Calculated properties

optB88-vdW on rev-vdW-DF2 geometries run on bare monoclinic ZrO₂(001) substrate, ordered monolayer of the carboxylic acid C13H26O2 (R-COOH → RCOO* + H*, R = dodecyl, H* on a surface anion), 2.48 molecules per nm², 2 per cell (remark: this kind of calculation missed its lab check; such changes were mostly too negative; the surface may rebuild to a lower form; includes a rearrangement of the surface) finished: change in work function after coating, taken as the vacuum-level step with band bending neglected = -1.22 eV
RPBE on r²SCAN+rVV10 geometries run on short-circuited TaN(111)/Hf₀.₅Zr₀.₅O₂(001)/TaN(111) capacitor with a polar Pca2_1 film and Ta-terminated electrodes, 8 cation planes thick, ordered alloy, rock-salt TaN strained to fit the film, abrupt single-domain model, polarization counted from cubic fluorite, with 1/2 H added for each outermost cation at its top interface, polarized toward the top interface (remark: not checked against measurements; an electrode reconstructed) finished: out-of-plane electric field in the film (negative when opposite to the polarization) = -0.1 MV/cm
rev-vdW-DF2 run on H-capped In₀.₅Ga₀.₅P(001)-(2×2), band of the antisymmetric C-H stretch of CH3 bonded to Zn (2 modes per cell) at the reacting site after the step Zn(CH3)2(g) + H* → ZnCH3* + CH4(g) (at a surface P atom; with one H on each dimer), 1.3 nm² cell (remark: the product may have lower forms) finished: intensity-weighted mean harmonic frequency = 3036 cm⁻¹
r²SCAN+rVV10 run on monoclinic Hf₀.₅Zr₀.₅O₂ (P21/c) alloyed with Sr and Ta at 6.25% and 12.5% of the metal sites, respectively, stress-free, one quasi-random Hf13Zr13Ta4Sr2O64 cell (remark: not checked against measurements) finished: arithmetic mean of the Voigt and Reuss bulk moduli = 170 GPa, modulus of rigidity (Hill average) = 92 GPa